DFT results

Within scalar-relativistic r2SCAN, the isolated neutral Ca–Ga diatomic system (lowest electronic state found, interaction energy divided by the bare nuclear Coulomb repulsion) (remark: not checked against measurements) is found to have a φ(r = 0.2 Å) of 0.256, a φ(r = 0.25 Å) of 0.195, a φ(r = 0.3 Å) of 0.151, a φ(r = 0.35 Å) of 0.120, a φ(r = 0.4 Å) of 0.0979 and a φ(r = 0.45 Å) of 0.0806.
the isolated neutral H–V diatomic system (lowest electronic state found, interaction energy divided by the bare nuclear Coulomb repulsion) was studied in scalar-relativistic r2SCAN (remark: not checked against measurements; r2SCAN's free V atom has a configuration that isn't the lowest in CCSD(T)), where its φ(r = 0.35 Å) equals 0.190, its φ(r = 0.4 Å) equals 0.153, its φ(r = 0.45 Å) equals 0.124, its φ(r = 0.5 Å) equals 0.101, its φ(r = 0.6 Å) equals 0.0677 and its φ(r = 0.7 Å) equals 0.0463.
the isolated neutral Sn–I diatomic system (lowest electronic state found, interaction energy divided by the bare nuclear Coulomb repulsion) was studied in scalar-relativistic r2SCAN (remark: not checked against measurements), where its φ(r = 0.8 Å) equals 0.0159, its φ(r = 0.9 Å) equals 0.0114, its φ(r = 1 Å) equals 0.00809, its φ(r = 1.1 Å) equals 0.00573, its φ(r = 1.2 Å) equals 0.00411 and its φ(r = 1.3 Å) equals 0.00297.
Within scalar-relativistic r2SCAN, the isolated neutral Si–Zr diatomic system (lowest electronic state found, interaction energy divided by the bare nuclear Coulomb repulsion) (remark: not checked against measurements; r2SCAN's free Zr atom has a configuration that isn't the lowest in CCSD(T)) is found to have a φ(r = 0.9 Å) of 0.0186, a φ(r = 1 Å) of 0.0136, a φ(r = 1.1 Å) of 0.00973, a φ(r = 1.2 Å) of 0.00682, a φ(r = 1.3 Å) of 0.00469 and a φ(r = 1.4 Å) of 0.00317.
the isolated neutral Na–Ba diatomic system (lowest electronic state found, interaction energy divided by the bare nuclear Coulomb repulsion) was studied in scalar-relativistic r2SCAN (remark: not checked against measurements), where its φ(r = 1.1 Å) equals 0.00928, its φ(r = 1.2 Å) equals 0.00723, its φ(r = 1.3 Å) equals 0.00571, its φ(r = 1.4 Å) equals 0.00452, its φ(r = 1.5 Å) equals 0.00356 and its φ(r = 1.6 Å) equals 0.00277.
the isolated neutral Ca–In diatomic system (lowest electronic state found, interaction energy divided by the bare nuclear Coulomb repulsion) was studied in scalar-relativistic r2SCAN (remark: not checked against measurements), where its φ(r = 0.6 Å) equals 0.0425, its φ(r = 0.7 Å) equals 0.0288, its φ(r = 0.8 Å) equals 0.0200, its φ(r = 0.9 Å) equals 0.0144, its φ(r = 1 Å) equals 0.0106 and its φ(r = 1.1 Å) equals 0.00796.
Within scalar-relativistic r2SCAN, an isolated pair of neutral Mn and Se atoms (lowest electronic state found, the interaction energy over the bare nuclei's repulsion) (remark: not checked against measurements) is found to have a φ(r = 2 Å) of -0.000489.
the isolated neutral Mo–Bi diatomic system (lowest electronic state found, interaction energy divided by the bare nuclear Coulomb repulsion) was studied in scalar-relativistic r2SCAN (remark: not checked against measurements), where its φ(r = 0.4 Å) equals 0.0632, its φ(r = 0.45 Å) equals 0.0497, its φ(r = 0.5 Å) equals 0.0397, its φ(r = 0.6 Å) equals 0.0265, its φ(r = 0.7 Å) equals 0.0181 and its φ(r = 0.8 Å) equals 0.0123.
Within scalar-relativistic r2SCAN, the isolated neutral C–Sb diatomic system (lowest electronic state found, interaction energy divided by the bare nuclear Coulomb repulsion) (remark: not checked against measurements) is found to have a φ(r = 0.2 Å) of 0.267, a φ(r = 0.25 Å) of 0.208, a φ(r = 0.3 Å) of 0.164, a φ(r = 0.35 Å) of 0.132, a φ(r = 0.4 Å) of 0.109 and a φ(r = 0.45 Å) of 0.0906.
the isolated neutral Rh–In diatomic system (lowest electronic state found, interaction energy divided by the bare nuclear Coulomb repulsion) was studied in scalar-relativistic r2SCAN (remark: not checked against measurements), where its φ(r = 0.8 Å) equals 0.0152, its φ(r = 0.9 Å) equals 0.0106, its φ(r = 1 Å) equals 0.00758, its φ(r = 1.1 Å) equals 0.00542, its φ(r = 1.2 Å) equals 0.00386 and its φ(r = 1.3 Å) equals 0.00270.
the isolated neutral Ti–Bi diatomic system (lowest electronic state found, interaction energy divided by the bare nuclear Coulomb repulsion) was studied in scalar-relativistic r2SCAN (remark: not checked against measurements; r2SCAN's free Ti atom has a configuration that isn't the lowest in CCSD(T); lacks spin-orbit coupling, which matters here), where its φ(r = 1.1 Å) equals 0.00564, its φ(r = 1.2 Å) equals 0.00417, its φ(r = 1.3 Å) equals 0.00302, its φ(r = 1.4 Å) equals 0.00218, its φ(r = 1.5 Å) equals 0.00157 and its φ(r = 1.6 Å) equals 0.00110.
the isolated neutral He–N diatomic system (lowest electronic state found, interaction energy divided by the bare nuclear Coulomb repulsion) was studied in scalar-relativistic r2SCAN (remark: not checked against measurements), where its φ(r = 2 Å) equals 0.00274, its φ(r = 2.2 Å) equals 0.00144, its φ(r = 2.4 Å) equals 0.000747 and its φ(r = 2.6 Å) equals 0.000389.
the isolated neutral Hg–Bi diatomic system (lowest electronic state found, interaction energy divided by the bare nuclear Coulomb repulsion) was studied in scalar-relativistic r2SCAN (remark: not checked against measurements; lacks spin-orbit coupling, which matters here), where its φ(r = 1.2 Å) equals 0.00226, its φ(r = 1.3 Å) equals 0.00161, its φ(r = 1.4 Å) equals 0.00113, its φ(r = 1.5 Å) equals 0.000794, its φ(r = 1.6 Å) equals 0.000556 and its φ(r = 1.8 Å) equals 0.000270.
the isolated neutral Ni–Y diatomic system (lowest electronic state found, interaction energy divided by the bare nuclear Coulomb repulsion) was studied in scalar-relativistic r2SCAN (remark: not checked against measurements), where its φ(r = 2 Å) equals -0.000348.
Within scalar-relativistic r2SCAN, a neutral Ar atom interacting with a second neutral Ar atom in vacuum (lowest electronic state found, interaction energy divided by the bare nuclear Coulomb repulsion) (remark: this method missed its lab check on noble gases' repulsion below 80 eV) is found to have a φ(r = 1 Å) of 0.0203, a φ(r = 1.1 Å) of 0.0153, a φ(r = 1.2 Å) of 0.0120, a φ(r = 1.3 Å) of 0.00985, a φ(r = 1.4 Å) of 0.00819 and a φ(r = 1.5 Å) of 0.00663.
Within scalar-relativistic r2SCAN, the isolated neutral Sc–Sb diatomic system (lowest electronic state found, interaction energy divided by the bare nuclear Coulomb repulsion) (remark: not checked against measurements) is found to have a φ(r = 2 Å) of 0.000111, a φ(r = 2.2 Å) of -0.000199 and a φ(r = 2.4 Å) of -0.000334.